ωB97M-V/C-PCM//B3LYP-D4 gives the Si(NH2)3-NHSiH3 + H2SO4 reaction in water (Si–N bond breaking, silicon nitride cluster model) (reactants plus 3 explicit H2O, preformed etchant complex conc. 1 M, associative mechanism) (remark: this method missed its lab check; in ωB97M-V/SMD it lies below a neighboring minimum, so is no barrier from that side) a relative Gibbs energy of TS2 (hydrogen transfer, 25 °C, separated reactants as zero) of -40.4 kJ/mol, a TS5 Gibbs free energy w.r.t. reactants at infinite separation (H transfer, 25 °C) of -81.7 kJ/mol and a Gibbs energy of the sixth transition state relative to the separated reactants (H transfer, 25 °C) of -79.0 kJ/mol.

GGA-PBEsol gives the band of the in-plane vibration of H bonded to three Ru (the higher in wavenumber of 2 such; one mode per cell) at the reacting site after the step N2H4 → NHNH2* + H* (N2H4 dissociates at a bond to H) on bare (0001)-oriented Ru (cell area 1.0 nm²) (remark: such values missed their lab check in r2SCAN+rVV10; the product may have lower forms) a harmonic frequency of 837 1/cm.

HSE06 on r²SCAN geometries predicts that an O atom (neighbours Zn at 1.86 Å (which has 3 O), Zn at 2.06 Å (5 O), Zn at 2.08 Å (4 O), Zn at 2.18 Å (4 O); 3.28 Å from the defect) at an O vacancy (charge +1; the missing O was bonded to 2 In and 2 Zn; nearest metals Zn at 2.0 Å, In at 2.1 Å, In at 2.3 Å, Zn at 2.5 Å and In at 3.2 Å) in amorphous In-Ga-Zn-O (In:Ga:Zn = 1:1:2) (remark: not checked against measurements; a learned potential made the glass; this form is never the stable one in HSE06) has a ¹⁷O isotropic hyperfine coupling constant of -24.8 MHz, a ¹⁷O hyperfine coupling Axx (smallest-magnitude principal value) of -18.0 MHz, an oxygen-17 principal hyperfine parameter A of intermediate magnitude of -18.4 MHz and a largest-magnitude ¹⁷O A-tensor principal component of -37.9 MHz.

r²SCAN+rVV10 predicts that HfCl4 adsorbed on a full inhibitor layer of butylphosphonic acid (bound by BuPO3H2 + OH* → PC4H10O3* + H2O; 4.5 per nm²), less one molecule per cell, on hydroxylated (-111) surface of monoclinic ZrO2, with 4.5 bridging OH groups per nm² (1.33 nm² supercell) (remark: not checked against measurements; a better pose may have been missed; includes a rearrangement of the surface; the reference layer relaxed to a lower form) has a molecular adsorption energy (negative if bound) of -0.47 eV.

r²SCAN+rVV10 gives Hf(NEtMe)4 adsorbed on bare β-Ga2O3(010) (coverage 0.49 per nm², intact) (remark: not checked against measurements; partly dissociated, with a bond stretched by over 18%; the surface is metastable, as it has a lower form; a bond of the surface opens) a binding energy to the surface (negative if bound) of -5.28 eV.

ωB97M-V//ωB97X-D3(BJ) gives gaseous Y(EtCp)2 (name: bis(ethylcyclopentadienyl)yttrium) (remark: not checked against measurements; spin-contaminated) a vertical first electron affinity of 0.14 eV, an adiabatic electron affinity of 0.28 eV and a VDE of the anion of 0.26 eV.

r²SCAN+rVV10 gives perovskite SrTiO3 with 3 Ba for Sr in 4 formula units (lowest arrangement found, (110) film at 0% biaxial strain, space group Pm, pseudocubic axes a ≤ b) (remark: not checked against measurements; for one orientation of the dopants; omits the quantum motion that keeps real SrTiO3 non-polar; includes local shifts around the defects) a mean Ti polar displacement ⟨ua⟩ of 0.094 Å, a site-averaged Ti polar displacement δb of 0.094 Å and a mean polar off-centring of titanium along the c axis of 0.092 Å.

r²SCAN ΔSCF on HSE06 geometries gives an Al atom (bonded to 6 O at 1.87 to 2.02 Å; 0.9 Å into the amorphous Al2O3 from the SiO2/Al2O3 interface nearest the channel's lower face) in a stack of Al2O3 on Si(001) with an interfacial SiO2 layer (remark: atoms' shifts narrowly missed their lab check; one small model of the interface; the frozen core made Al's shifts 12% off in test molecules) an Al 2p binding energy shift relative to the average inside the amorphous Al2O3 of 0.28 eV.

PBEsol + defect scattering theory predicts that off-center O on Si's site in cobalt disilicide (Fm-3m, no. 225) (remark: not checked against measurements) has a residual resistivity per atomic percent in the dilute limit of 18.6 μΩ cm per at.%.

ωB97M-V/SMD//B3LYP-D4 gives the fourth transition state in the aqueous cleavage of the Si-O bond of Si(NHSiH3)2(OH)-OSiH3 (a cluster model of silicon oxynitride) by HF with H3O⁺ (3 further explicit waters, etchant at 1 mol/L, its parts already together, associative path; at this point: 2 H transfers) a Wiberg bond order (WBO) of the silicon–oxygen bond to the leaving group of 0.45, an intrinsic atomic orbital (IAO) charge on the Si center of 1.82 e and an IAO charge on the leaving O of -0.90 e.

HSE06 on r²SCAN geometries predicts that an O atom (bonded to 2 In and 2 Zn at 1.91 to 2.25 Å) in low-density non-crystalline InGaZnO4 (mass density 5.53 g/cm³) (quenched structure 1, no defects) (remark: such values missed their lab check; a learned potential made the glass; the sign means little, as η is near 1) has a ¹⁷O QCC (C_Q) of -1.94 MHz.

r²SCAN+rVV10//rev-vdW-DF2 gives RhO(cod) adsorbed on Rh(111) (cod: 1,5-cyclooctadiene) (remark: the same calculation in rev-vdW-DF2 missed its lab check; the slab's lower magnetic state isn't used) an energy of formation from Rh(s), CH4(g), H2O(g) and H2(g) of 7.76 eV.